formula & space group & system & functional & remark & result \\
\hline
HfZrO4 & Pc & Fe on Hf's site, polar orthorhombic phase, Hf and Zr in alternate (001) planes, charge +1, spin 5/2, about C1 symmetry, nucleus: O with 1 Fe at 2.16 Å, 1 Hf at 2.29 Å and 1 Zr at 2.33 Å, 2.16 Å from the atom with the most spin & r2SCAN on HSE06 geometries & a lower, rearranged state exists; in a test radical the isotropic part was over 25% off the all-electron value & isotropic ¹⁷O HFCC -30.0 MHz; anisotropic ¹⁷O hyperfine coupling constant b (A∥ = a + 2b) -22.0 MHz \\
monoclinic HfO$_2$ & #14 & fluorine at an interstitial site complexed with substitutional niobium on the hafnium site, charge +1, spin 1/2, about C1 symmetry, nucleus: O with 1 F at 2.09 Å, 3 Hf at 2.18 to 2.23 Å and 1 O at 2.23 Å, with the most spin & DD-PBE0 on HSE06 geometries & - & isotropic ¹⁷O HFCC -61.2 MHz; anisotropic ¹⁷O hyperfine coupling constant b (A∥ = a + 2b) -114 MHz; ¹⁷O quadrupole coupling constant -11.3 MHz; atomic spin population (Voronoi partitioning) 0.709 electrons \\